Computed values

* orthorhombic CaPdCd (#62), at the r2SCAN equilibrium geometry, lattice constants ordered b < a < c: r2SCAN+SOC + Boltzmann transport with a constant mean free path (remark: the same calculation in r2SCAN missed its lab check; a component's sign depends on the scattering that is assumed) ordinary weak-field Hall coefficient at 295 K (negative if electron-like) (field along a) -0.638 ×10⁻¹⁰ m³/C, ordinary weak-field Hall coefficient at 295 K (negative if electron-like) (field along b) -2.91 ×10⁻¹⁰ m³/C, ordinary weak-field Hall coefficient at 295 K (negative if electron-like) (field along c) -1.38 ×10⁻¹⁰ m³/C, ordinary weak-field Hall coefficient at 295 K (negative if electron-like) (averaged over directions) -1.64 ×10⁻¹⁰ m³/C
* tetragonal Y2CoGa8 (#123), r2SCAN-optimized geometry: LAK + Boltzmann transport with a constant relaxation time (remark: the same calculation in r2SCAN missed its lab check on Hall coefficients for a constant mean free path; so anisotropic that a polycrystal's value can lie far from the mean) ordinary weak-field Hall coefficient at 295 K (negative if electron-like) (field along a) -1.87 ×10⁻¹⁰ m³/C, ordinary weak-field Hall coefficient at 295 K (negative if electron-like) (field along c) -3.54 ×10⁻¹⁰ m³/C, ordinary weak-field Hall coefficient at 295 K (negative if electron-like) (averaged over directions) -2.42 ×10⁻¹⁰ m³/C
* cubic Cs2AgAuCl6 (#225), r2SCAN-optimized geometry: HSE06 + Boltzmann transport with a constant relaxation time (remark: the same calculation in r2SCAN missed its lab check on Hall coefficients for a constant mean free path; without dispersion, so weakly bound layers or chains may lie too far apart; the mean Hall coefficient's sign depends on the scattering that is assumed) ordinary weak-field Hall coefficient at 295 K (negative if electron-like) 5.24 ×10⁻¹⁰ m³/C
* MoSi2-type Au2Al, r2SCAN-optimized geometry: PBEsol + Boltzmann transport with a constant relaxation time (remark: the same calculation in r2SCAN missed its lab check on Hall coefficients for a constant mean free path; the lattice has imaginary phonons at 295 K in one or more functionals) ordinary weak-field Hall coefficient at 295 K (negative if electron-like) (field along a) 0.631 ×10⁻¹⁰ m³/C, ordinary weak-field Hall coefficient at 295 K (negative if electron-like) (field along c) 0.331 ×10⁻¹⁰ m³/C, ordinary weak-field Hall coefficient at 295 K (negative if electron-like) (averaged over directions) 0.531 ×10⁻¹⁰ m³/C
* CaPtSi (P213), r2SCAN structure: r2SCAN + Boltzmann transport with a constant mean free path (remark: this method missed its lab check) ordinary weak-field Hall coefficient at 295 K (negative if electron-like) 9.12 ×10⁻¹⁰ m³/C
* tetragonal Ba3Rh4Ge16 (#139), r2SCAN-optimized geometry: HSE06 + Boltzmann transport with a constant mean free path (remark: the same calculation in r2SCAN missed its lab check) ordinary weak-field Hall coefficient at 295 K (negative if electron-like) (field along a) 2.12 ×10⁻¹⁰ m³/C, ordinary weak-field Hall coefficient at 295 K (negative if electron-like) (field along c) 1.95 ×10⁻¹⁰ m³/C, ordinary weak-field Hall coefficient at 295 K (negative if electron-like) (averaged over directions) 2.06 ×10⁻¹⁰ m³/C
* AlB2-type NbB2 (#191), r2SCAN-optimized geometry: HSE06 + Boltzmann transport with a constant mean free path (remark: the same calculation in r2SCAN missed its lab check) ordinary weak-field Hall coefficient at 295 K (negative if electron-like) (field along a) -1.44 ×10⁻¹⁰ m³/C, ordinary weak-field Hall coefficient at 295 K (negative if electron-like) (field along c) -0.735 ×10⁻¹⁰ m³/C, ordinary weak-field Hall coefficient at 295 K (negative if electron-like) (averaged over directions) -1.20 ×10⁻¹⁰ m³/C
* LuPt2Si (Pnma), r2SCAN structure, axes c < b < a: PBEsol + Boltzmann transport with a constant mean free path (remark: the same calculation in r2SCAN missed its lab check) ordinary weak-field Hall coefficient at 295 K (negative if electron-like) (field along a) -2.54 ×10⁻¹⁰ m³/C, ordinary weak-field Hall coefficient at 295 K (negative if electron-like) (field along b) -6.10 ×10⁻¹⁰ m³/C, ordinary weak-field Hall coefficient at 295 K (negative if electron-like) (field along c) -2.22 ×10⁻¹⁰ m³/C, ordinary weak-field Hall coefficient at 295 K (negative if electron-like) (averaged over directions) -3.62 ×10⁻¹⁰ m³/C
* tetragonal Nb4CoP (#124), r2SCAN-optimized geometry: r2SCAN+SOC + Boltzmann transport with a constant mean free path (remark: the same calculation in r2SCAN missed its lab check; the mean Hall coefficient's sign depends on the scattering that is assumed) ordinary weak-field Hall coefficient at 295 K (negative if electron-like) (field along a) -1.12 ×10⁻¹⁰ m³/C, ordinary weak-field Hall coefficient at 295 K (negative if electron-like) (field along c) 3.92 ×10⁻¹⁰ m³/C, ordinary weak-field Hall coefficient at 295 K (negative if electron-like) (averaged over directions) 0.563 ×10⁻¹⁰ m³/C
* tetragonal Ta5Si3, r2SCAN-optimized geometry: HSE06 + Boltzmann transport with a constant relaxation time (remark: the same calculation in r2SCAN missed its lab check on Hall coefficients for a constant mean free path) ordinary weak-field Hall coefficient at 295 K (negative if electron-like) (field along a) -4.29 ×10⁻¹⁰ m³/C, ordinary weak-field Hall coefficient at 295 K (negative if electron-like) (field along c) -7.21 ×10⁻¹⁰ m³/C, ordinary weak-field Hall coefficient at 295 K (negative if electron-like) (averaged over directions) -5.27 ×10⁻¹⁰ m³/C
* half-Heusler MgNiBi (#216), r2SCAN-optimized geometry: PBEsol + Boltzmann transport with a constant relaxation time (remark: the same calculation in r2SCAN missed its lab check on Hall coefficients for a constant mean free path) ordinary weak-field Hall coefficient at 295 K (negative if electron-like) 1.80 ×10⁻¹⁰ m³/C
* hexagonal NaZn4Sb3 (#194), r2SCAN-optimized geometry: PBEsol + Boltzmann transport with a constant mean free path (remark: the same calculation in r2SCAN missed its lab check; its Fermi surface is small, so slight doping could change this greatly; it has a gap, or nearly one, in some functional, so may be no metal; the mean Hall coefficient's sign depends on the scattering that is assumed; may not be converged; so anisotropic that a polycrystal's value can lie far from the mean) ordinary weak-field Hall coefficient at 295 K (negative if electron-like) (field along a) 114 ×10⁻¹⁰ m³/C, ordinary weak-field Hall coefficient at 295 K (negative if electron-like) (field along c) 215 ×10⁻¹⁰ m³/C, ordinary weak-field Hall coefficient at 295 K (negative if electron-like) (averaged over directions) 148 ×10⁻¹⁰ m³/C